- VNbTa₂Se₁₆ [No. 97]: PBEsol density ρ 6.782 g/cc, nearest-neighbor distance averaged over all atoms 2.555 Å, a-axis length 8.263 Å, unit-cell edge length c 12.69 Å, average bond length from Nb to its 8 closest atoms 2.672 Å, average bond length from V to its 8 closest atoms 2.574 Å
- GaH₃ [No. 227]: AM05 formation energy per atom 0.19 eV atom⁻¹
- alpha-Ga(010) slab, 7.7 Å film: MS2 (remark: doubtful) mean density of states in a window of roughly ±0.2 eV centred on E_F 0.429 states/eV per atom
- Hf2TiCN2 [I4/mmm], (001) surface, 13.7 Å film: r2SCAN+SOC (remark: doubtful: it includes the strain energy of another functional's geometry) surface energy γ 1.17 J/m2
- HfCdCl₆ [No. 146], 2D sheet, 2 layers: LDA (remark: doubtful: the reference from which the result counts may be unsound) IP 8.14 eV
- MoTiN₂ [No. 187]: MACE-MPA-0 (machine-learned potential) B_0 347 GPa
- NiY, film with its surfaces parallel to the (001) planes, about 11 Å thick, with Cr for the outermost Ni: r²SCAN mean density of states in a window of roughly ±0.2 eV centred on E_F 0.799 states/eV per atom, DOS spin polarization near E_F -0.91 %, highest spin moment of any atom 3.787 μ_B
- Mg2SnGeO6 [R3], Al substituting for Sn, 1 in 4: AM05 total spin moment m_s of the cell 0.999 μ_B, highest spin moment of any atom 0.111 μ_B
- CoFeTi₂ [No. 123]: PET-OMat-S (machine-learned potential) atomic volume 13.0 Å3/atom
- ThTe₃ [No. 11]: LDA (remark: doubtful: it includes the strain energy of another functional's geometry) formation energy per atom -0.91 eV atom⁻¹
- SnSi2Ge3 [P3m1], neutral Sn vacancy, 24-atom cell: r²SCAN average outward movement of the atoms coordinating the defect site -0.305 Å, largest host-atom relaxation distance 0.487 Å
- Al₂GaIn₂As₅(112̄0) slab [No. 160], 8.3 Å film: r²SCAN IP 5.37 eV